Simulation summary

## SnZnSc2N4 (No. 6)
DFT-HSE06 results
calculated smallest direct gap: 2.104 eV

## ZnTa2 (No. 69)
WC results
density of states within about 0.2 eV of the Fermi level: 0.802 states/eV per atom
mean Fermi velocity: 4.440 10⁵ m/s

## Hf2Se (No. 194)
DFT-HSE06 results
bulk modulus: 126 GPa

## A15 PtV3, biaxial ε_∥ = +1%, (001) plane
MS-PBEl results
density of states within about 0.2 eV of the Fermi level: 1.366 states/eV per atom

## SnZrCu4S6 (No. 8)
MACE-MPA-0 (machine-learned potential) results
formation energy: -0.56 eV per atom

## HfTiIn4Al6 (I-42m)
PET-MAD-S 1.6 (machine-learned potential) results
remark: without LO-TO splitting
highest zone-center phonon frequency: 306 cm⁻¹

## chalcopyrite CdSnP2 (I-42d), +2% biaxial strain in the (100) plane, other dimensions held
DFT-r2SCAN results
mean electron effective mass: 0.06 electron masses
measured: unstrained CdSnP2 (I-42d): electron mass = 0.035 m_e (density-of-states)

## Ru4OsCrTa6 (No. 71)
AM05 results
remark: doubtful: it includes the strain energy of another functional's geometry
formation energy: -0.27 eV per atom

## HfZnCuLiS4 (No. 16), under uniaxial strain of +1% in the [010] direction
HLE16 results
mean electron effective mass: 0.76 electron masses

## Mg4Ag2Au4InPb (P2/m)
DFT-r2SCAN results
mean distance from the Pb site to its 14 nearest neighbours: 3.147 Å

## Sn5Co2Lu4 (No. 12)
DFT-r2SCAN results
density of states within about 0.4 eV of the Fermi level: 0.541 states/eV per atom

## Zn3MnTe2Se2 (No. 35), in the unit cell of MnNi3Te2Se2
SevenNet-l3i5 (machine-learned potential) results
bulk modulus: 42 GPa

## Ag4Pd2Ti (No. 12), under uniaxial strain of -1% in the [010] direction
BLYP results
calculated band gap: 0.00 eV

## HfZrCo2Au2Zn2 (P-4m2)
SevenNet-l3i5 (machine-learned potential) results
volume: 15.8 Å³ per atom

## Ni8IrTa2 (No. 12)
DFT-r2SCAN results
volume: 12.0 Å³ per atom

## C2CdN2Se2 (No. 14)
PET-MAD-S 1.6+D3(BJ) (machine-learned potential) results
volume: 20.1 Å³ per atom

## Zn3Li4 (No. 166), C2/m symmetry prior to optimization
DFT-PBEsol results
density of states within about 0.2 eV of the Fermi level: 0.339 states/eV per atom
energy relative to the I4/mmm structure: -57.11 meV/atom

## Ru4OsCrTi6 (No. 71)
DFT-r2SCAN results
density of states within about 0.4 eV of the Fermi level: 0.457 states/eV per atom
spin polarisation near the Fermi level: -52.10 %
largest spin moment on one atom: 2.122 μB

## Ti2CrAg (P4/mmm)
revTPSS results
volume: 15.1 Å³ per atom

## Ag3HgSe2 (R32)
DFT-r2SCAN results
formation energy: -0.04 eV per atom

## K2SrMnV2O8 (P-3m1)
N12 results
net magnetic moment: 0.36 μB per atom

## InNa5F8 (No. 82)
DFT-PBEsol results
energy relative to the R-3m structure: 21.93 meV/atom

## TaTl2CsSe4 (No. 121)
AM05 results
calculated smallest direct gap: 2.329 eV

## Hg3SeTe2 (No. 8), ordered, space group Cm
SCAN+rVV10 results
remark: doubtful: it includes the strain energy of another functional's geometry
energy relative to the Cc order: 3.511 meV/atom